Computed values

hexagonal VNi6Cu2 (P-62m, No. 189) | DFT (r2SCAN) | real part of the dielectric function at 633 nm: -7.1 | absorptive part ε2 of the complex permittivity for 633 nm light: 29
tetragonal PrCo2As2 (I4/mmm, No. 139) | DFT (r2SCAN) | real part of the dielectric function at 633 nm: 2.0 | absorptive part ε2 of the complex permittivity for 633 nm light: 14
orthorhombic Hf2RuPt5 (Pbam, No. 55) | DFT (r2SCAN) | real part of the dielectric function at 633 nm: 13 | absorptive part ε2 of the complex permittivity for 633 nm light: 23
triclinic Au3Sb2Te2 (P-1, No. 2) | r2SCAN+rVV10 | real part of the dielectric function at 633 nm: -1.1 | absorptive part ε2 of the complex permittivity for 633 nm light: 18
tetragonal Y2MgRh4P3 (P-4m2, No. 115) | DFT (r2SCAN) | real part of the dielectric function at 633 nm: 2.5 | absorptive part ε2 of the complex permittivity for 633 nm light: 14
tetragonal Hf5VSb2 (I4/mcm, No. 140) | DFT (r2SCAN) | real part of the dielectric function at 633 nm: 2.4 | absorptive part ε2 of the complex permittivity for 633 nm light: 22
orthorhombic Ca3Mg2 (Fdd2, No. 43) | DFT (r2SCAN) | real part of the dielectric function at 633 nm: -11 | absorptive part ε2 of the complex permittivity for 633 nm light: 4.6
hexagonal Zr6CoAu2 (P-62m, No. 189) | DFT (r2SCAN) | real part of the dielectric function at 633 nm: -6.1 | absorptive part ε2 of the complex permittivity for 633 nm light: 21
orthorhombic Mg5In6Sn (Immm, No. 71) | DFT (r2SCAN) | real part of the dielectric function at 633 nm: -37 | absorptive part ε2 of the complex permittivity for 633 nm light: 21
cubic ZrFeNiAl (F-43m, No. 216) | DFT (r2SCAN) | real part of the dielectric function at 633 nm: 3.2 | absorptive part ε2 of the complex permittivity for 633 nm light: 18
monoclinic Ag3Bi4S8 (C2/m, No. 12) | DFT (r2SCAN) | real part of the dielectric function at 633 nm: 12 | absorptive part ε2 of the complex permittivity for 633 nm light: 13
trigonal Mg3Cu2 (P-3m1, No. 164) | DFT (r2SCAN) | real part of the dielectric function at 633 nm: -14 | absorptive part ε2 of the complex permittivity for 633 nm light: 14
NiMn2S4 (Fd-3m) | DFT (r2SCAN) | real part of the dielectric function at 633 nm: 3.1 | absorptive part ε2 of the complex permittivity for 633 nm light: 7.8
monoclinic BaZrZnAs3 (P2_1/m, No. 11) | r2SCAN+rVV10 | real part of the dielectric function at 633 nm: 3.0 | absorptive part ε2 of the complex permittivity for 633 nm light: 8.8
Sc2Mg2Pd (I4/mmm) | DFT (r2SCAN) | real part of the dielectric function at 633 nm: -8.7 | absorptive part ε2 of the complex permittivity for 633 nm light: 15
trigonal Sr3La2Pt4Zn2 (P-3m1, No. 164) | r2SCAN+rVV10 | real part of the dielectric function at 633 nm: -4.5 | absorptive part ε2 of the complex permittivity for 633 nm light: 14
tetragonal U4Al7Si5 (I4/mmm, No. 139) | DFT (r2SCAN) | real part of the dielectric function at 633 nm: -3.8 | absorptive part ε2 of the complex permittivity for 633 nm light: 23
monoclinic CuAuTe2 (C2/m, No. 12) | r2SCAN+rVV10 | real part of the dielectric function at 633 nm: -0.67 | absorptive part ε2 of the complex permittivity for 633 nm light: 21
orthorhombic La2AgIn (Pmm2, No. 25) | DFT (r2SCAN) | real part of the dielectric function at 633 nm: -5.2 | absorptive part ε2 of the complex permittivity for 633 nm light: 19
Ni6GaAl2 (P-3m1) | DFT (r2SCAN) | real part of the dielectric function at 633 nm: -7.3 | absorptive part ε2 of the complex permittivity for 633 nm light: 15
tetragonal ZrZnGe (P4/nmm, No. 129) | DFT (r2SCAN) | real part of the dielectric function at 633 nm: 9.4 | absorptive part ε2 of the complex permittivity for 633 nm light: 18
cubic SrCu3Rh4O12 (Im-3, No. 204) | r2SCAN+U | real part of the dielectric function at 633 nm: 11 | absorptive part ε2 of the complex permittivity for 633 nm light: 6.5
trigonal TiTa3V8 (P3m1, No. 156) | DFT (r2SCAN) | real part of the dielectric function at 633 nm: 2.7 | absorptive part ε2 of the complex permittivity for 633 nm light: 38
orthorhombic WRu2Ir (Ama2, No. 40) | DFT (r2SCAN) | real part of the dielectric function at 633 nm: 18 | absorptive part ε2 of the complex permittivity for 633 nm light: 39
hexagonal TiTe (P6_3/mmc, No. 194) | DFT (r2SCAN) | real part of the dielectric function at 633 nm: 4.3 | absorptive part ε2 of the complex permittivity for 633 nm light: 8.3
monoclinic HgIn2Te2 (P2_1/m, No. 11) | r2SCAN+rVV10 | real part of the dielectric function at 633 nm: 8.8 | absorptive part ε2 of the complex permittivity for 633 nm light: 15
monoclinic Ca4AuGa (C2/c, No. 15) | DFT (r2SCAN) | real part of the dielectric function at 633 nm: -9.1 | absorptive part ε2 of the complex permittivity for 633 nm light: 11
tetragonal BaMg8Al4 (I4/mmm, No. 139) | DFT (r2SCAN) | real part of the dielectric function at 633 nm: -23 | absorptive part ε2 of the complex permittivity for 633 nm light: 24
Y6Ge2As3Se (C2/m) | DFT (r2SCAN) | real part of the dielectric function at 633 nm: 4.5 | absorptive part ε2 of the complex permittivity for 633 nm light: 8.4
rhombohedral Ti2V3Ni (R-3m, No. 166) | DFT (r2SCAN) | real part of the dielectric function at 633 nm: -5.8 | absorptive part ε2 of the complex permittivity for 633 nm light: 28
cubic Mg2Ni21P6 (Fm-3m, No. 225) | DFT (r2SCAN) | real part of the dielectric function at 633 nm: -6.0 | absorptive part ε2 of the complex permittivity for 633 nm light: 18
tetragonal NbAgZn2 (P4/mmm, No. 123) | DFT (r2SCAN) | real part of the dielectric function at 633 nm: -2.0 | absorptive part ε2 of the complex permittivity for 633 nm light: 17